Computed values

Crystal, Space group, Case, Method, Remark, Smallest-magnitude principal value of the ⁶⁹Ga hyperfine tensor [MHz], ⁶⁹Ga A-tensor eigenvalue of intermediate magnitude [MHz], Largest-magnitude principal value of the ⁶⁹Ga hyperfine tensor [MHz]
wurtzite GaN, P63mc, "Fe on Ga's site next to a vacancy of N, charge +3, spin 5/2, about C3v symmetry, nucleus: Ga with 4 N at 1.93 to 1.97 Å, 3.29 Å from the atom with the most spin, mean of 6 alike", HSE06, the isotropic part lacks core polarization, 7.73, 8.25, 12.0